Computed values

dissociation of adsorbed BH$_{3}$ to adsorbed BH$_{2}$ and H on Mo(321) with 1.8 preadsorbed acetylacetonate ligands per nm², 1.67 nm² cell, acac: acetylacetonate by harmonic transition-state theory on RPBE//rev-vdW-DF2 (remark: the layer has a lower arrangement that the search missed; any barrier to entering the layer is left out) => base-10 logarithm of the reaction probability per incident gas molecule at 300 °C, if not blocked by the layer 0.0
the reaction Ni(iPr-dad)2* → Ni(CH3CH(CH3)NCHCHNC(CH3)CH3)(iPr-dad)* + H* on Ni/Si-terminated NiSi(111) precovered with 3.9 CH3 per nm², 1.54 nm² cell, iPr-dad: 1,4-diisopropyl-1,4-diazabutadiene by harmonic transition-state theory on RPBE//rev-vdW-DF2 (remark: any barrier to entering the layer is left out; may be too fast, as any rise to the separated fragments isn't counted) => base-10 logarithm of the reaction probability per incident gas molecule at 300 °C, if not blocked by the layer -25.0
the reaction Ru(CH2CHCH2)2(cod)* → Ru(cyclo[CCH2CH2CHCHCH2CH2CH])(CH2CHCH2)2* + H* on Ru(0001) precovered with 7.5 NH per nm², 1.59 nm² cell, cod: 1,5-cyclooctadiene by harmonic transition-state theory on RPBE//rev-vdW-DF2 (remark: the layer has a lower arrangement that the search missed; may be too fast, as any rise to the separated fragments isn't counted) => base-10 logarithm of the reaction probability per incident gas molecule at 300 °C, if not blocked by the layer -27.3
reaction TiBr4* → TiBr3* + Br* on Al-terminated γ-TiAl(110) precovered with 6.6 C2H5 per nm², supercell area of 1.37 nm² by harmonic transition-state theory on optB88-vdW//rev-vdW-DF2 (remark: the same calculation in rev-vdW-DF2 missed its lab check on clean surfaces' barriers; the barrier may be too high, as the path starts above the reactants' lowest state; the surface itself rearranges; the layer rearranges into a higher form than its reference, and a lower one may exist; may include a further rebuilding of the surface; may be too fast, as any rise to the separated fragments isn't counted) => base-10 logarithm of the reaction probability per incident gas molecule at 300 °C, if not blocked by the layer -16.1
reaction Ir(cod)(Cp)* → Ir(cyclo[CCHCHCHCH])(cod)* + H* on Ir(211) precovered with 7.7 O per nm², 1.82 nm² cell, cod: 1,5-cyclooctadiene by harmonic transition-state theory on RPBE//rev-vdW-DF2 (remark: the barrier may be too low, as DFT didn't follow the whole path; any barrier to entering the layer is left out; may be too fast, as any rise to the separated fragments isn't counted) => base-10 logarithm of the reaction probability per incident gas molecule at 300 °C, if not blocked by the layer -12.2
decomposition of WBr5* to WBr4* + Br* over silicon-terminated tetragonal WSi2(112) with preadsorbed iodine (5.6 atoms/nm²), supercell area of 1.24 nm² by harmonic transition-state theory on r2SCAN+rVV10//rev-vdW-DF2 (remark: the same calculation in rev-vdW-DF2 missed its lab check on clean surfaces' barriers; the layer has a lower arrangement that the search missed; the surface itself rearranges; the layer rearranges into a higher form than its reference, and a lower one may exist; may include a further rebuilding of the surface; any barrier to entering the layer is left out; may be too fast, as any rise to the separated fragments isn't counted) => base-10 logarithm of the reaction probability per incident gas molecule at 300 °C, if not blocked by the layer -2.4
Si$_{3}$H$_{8}$(ads) → SiH$_{3}$SiH$_{2}$SiH$_{2}$(ads) + H(ads) on C54 TiSi$_{2}$(111) (Si termination, CH$_{3}$ precoverage 10.3 nm⁻²), supercell area of 1.36 nm² by harmonic transition-state theory on RPBE//rev-vdW-DF2 (remark: the layer has a lower arrangement that the search missed; the surface itself rearranges; the layer rearranges into a lower form than its reference; may include a further rebuilding of the surface; the barrier may be too low, as DFT didn't follow the whole path) => base-10 logarithm of the reaction probability per incident gas molecule at 300 °C, if not blocked by the layer -25.2
CH$_{3}$CH(CH$_{3}$)OH* dissociation to CH$_{3}$CH(CH$_{2}$)OH* + H* on CH$_{2}$CHCH$_{2}$/Rh(111) with 3.0 CH$_{2}$CHCH$_{2}$ species/nm², supercell area of 1.01 nm² by harmonic transition-state theory on optB88-vdW//rev-vdW-DF2 (remark: the same calculation in rev-vdW-DF2 missed its lab check on clean surfaces' barriers; any barrier to entering the layer is left out; may be too fast, as any rise to the separated fragments isn't counted) => base-10 logarithm of the reaction probability per incident gas molecule at 300 °C, if not blocked by the layer -4.6